DFT (PBEsol) run on orthorhombic SnGeSi2O8 [#44], +2% biaxial strain in the (010) plane, other dimensions held finished: electron effective mass = 0.27 mₑ
vdW-DF-cx run on monoclinic ScAl3O6 [#8], +2.4% biaxial strain in the (100) plane (remark: doubtful) finished: electron effective mass = 1.31 mₑ